Crystal, System, Functional, Remark, "Energy relative to the bulk α (corundum, R-3c) phase and free H2O at 0 K [meV per cation]"
"freestanding corundum-type Al2O3 (α phase, R-3c) nanosheet with (11-20) faces and a thickness of 6 cation layers", "orientation given for a 4.8 × 4.8 × 13.0 Å bulk cell, each surface carrying 1 adsorbed H2O per 36 Å²", LDA on r²SCAN+rVV10 geometries, not checked against measurements, 222.1